Within HSE06 (relaxed in HSE06), F-doped amorphous In-Zn-O (one F_O, In:Zn = 2:1) (at an O site originally bonded to In at 2.04 Å, In at 2.05 Å, In at 2.11 Å) (remark: a learned potential made the glass; not checked against measurements; one site in one model; the ion has left its site, so it's more like an interstitial near a neutral vacancy) is found to have a transition level below conduction band (+1/-1) of -0.97 eV.
the gas-phase reaction AlMe2(OEt) → AlMe2(OH) + C2H4 was studied in CCSD(T)//PBE0-D3(BJ) (remark: not checked against measurements), where its reaction enthalpy at 298 K equals 46.3 kJ/mol.
A surface Ru atom (bonded to 9 Ru, and to O and C of the adsorbate; level with the adsorbate-free surface's top heavy atom; one of 2 alike) beside intact adsorbed RuCpEt(CO)2 on clean Ru(0001) (coverage 0.99 per nm²) was studied in PBEsol ΔSCF on r²SCAN+rVV10 geometries (remark: its lab check passed, but had no case like this; at best metastable, as a reacted form is lower), where its core-level Ru 3d5/2 binding energy (from the Fermi level, calibrated to one measured line) equals 279.90 eV and its core-level Ru 3d5/2 binding-energy shift (relative to the substrate's own line) equals -0.09 eV.
the decomposition of surface-bound NH3 to surface-bound NH2 and hydrogen adatom on Rh(111) was studied in optB88-vdW//rev-vdW-DF2 (remark: not checked against measurements), where its reaction energy (each species adsorbed separately) equals 0.19 eV.